DFT results

rVV10 predicts that the neutral Ge self-interstitial (Ge_{i}) in GeSi11 (P3m1, #156) (36-atom host supercell, Si-rich regime) (remark: doubtful: it includes the strain energy of another functional's geometry) has a formation energy of 3.2 eV. PBE gives neutral S on the Pt site (SPt) in HfPtSSe3 (Pm, #6) (24-atom simulation cell, with respect to the elemental phases) (remark: doubtful: it includes the strain energy of another functional's geometry) a formation energy of 2.4 eV. PBEsol gives neutral Cu in an interstitial position (Cu_{i}) in NaInSe2 (R-3m, #166) (28-atom simulation cell, with respect to the elemental phases) a formation energy of 1.1 eV. AM05 predicts that a neutral Si vacancy (site 3 of 4) in Ge3Si2 (Cm) (30-atom cell, Si-rich) (remark: doubtful: it includes the strain energy of another functional's geometry) has a formation energy of 3.0 eV. PET-OMAD-S+D3(BJ) (machine-learned potential) predicts that a neutral Se-on-Bi antisite (site 6 of 6) in Bi3Te2Se (P3m1) (36-atom cell, from the pure elements) has a formation energy of -0.2 eV. SevenNet-l3i5+D3(BJ) (machine-learned potential) predicts that neutral Li in an interstitial position (Li_{i}) in cubic BaZrO3 (Pm-3m, #221) (40-atom simulation cell, with respect to the elemental phases) has a formation energy of 0.6 eV. PBEsol predicts that a neutral Mo vacancy (VMo) (site 2 of 2) in MoN (P63/mmc, #194) (32-atom host supercell, N-rich regime) has a formation energy of -0.9 eV. MACE-MPA-0 (machine-learned potential) gives neutral B in an interstitial position (B_{i}) in Nb3CN2 (P-6m2, #187) (24-atom simulation cell, with respect to the elemental phases) a formation energy of -0.3 eV. r2SCAN gives neutral Nb on the S site (NbS) in a sheet of NbS2 (36-atom host supercell, S-rich regime) a formation energy of 6.3 eV. PET-OMat-S (machine-learned potential) predicts that a neutral As vacancy (VAs) in half-Heusler TiCoAs (F-43m, #216) (24-atom simulation cell, with respect to the elemental phases) has a formation energy of 5.2 eV. LDA gives a neutral Al interstitial in InAlPAs (R3m) (28-atom cell, from the pure elements) (remark: doubtful: it includes the strain energy of another functional's geometry) a formation energy of 2.5 eV. LDA gives the neutral Ru self-interstitial (Ru_{i}) in BaSrRu2O6 (Amm2, #38) (30-atom simulation cell, with respect to the elemental phases) (remark: doubtful: it includes the strain energy of another functional's geometry) a formation energy of 2.6 eV. PBE+D3 gives a neutral Sn vacancy (VSn) in Sn2SiGeO8 (Immm, #71) (24-atom simulation cell, with respect to the elemental phases) (remark: doubtful: it includes the strain energy of another functional's geometry) a formation energy of 10.5 eV. LDA predicts that neutral Se on the Te site (SeTe) (site 1 of 2) in Hf2S2TeSe (P3m1, #156) (36-atom simulation cell, with respect to the elemental phases) (remark: doubtful: it includes the strain energy of another functional's geometry) has a formation energy of -0.7 eV. PBEsol gives a neutral N vacancy (VN) (site 2 of 2) in Ga4N2PAs (P3m1, #156) (32-atom simulation cell, with respect to the elemental phases) (remark: doubtful: it includes the strain energy of another functional's geometry) a formation energy of 2.0 eV. LDA predicts that a neutral Bi vacancy (VBi) (site 2 of 2) in Bi2TiMoO8 (C2, #5) (24-atom simulation cell, with respect to the elemental phases) (remark: doubtful: it includes the strain energy of another functional's geometry) has a formation energy of 6.7 eV.